Simulation summary

When TaPt3Se8 [C2/m, No. 12] (ε_[001] = -0.8%, uniaxial) is calculated with HSE06+D3(BJ), the computed bandgap is 0.00 eV.
We ran evGW@r2SCAN on xenon tetrafluoride (XeF4) [I4/m, No. 87] (under an applied pressure of 2 GPa) and found that its computed bandgap is 8.28 eV.
We ran r2SCAN meta-GGA on FePtNi4 [Cmmm, No. 65] ((100)-plane biaxial strain: +1.5%) and found that its computed bandgap is 0.00 eV.
We ran DD-r2SCANH on ordered GaSe0.75S0.25 [Pm, No. 6] and found that its computed bandgap is 2.50 eV.